PBEsol+D3(BJ) run on cubic CdSe in F-43m finished: hole conductivity effective mass (directional harmonic mean) = 0.124 m0; vs lab value: CdSe (P63mc): hole mass 0.6 m_e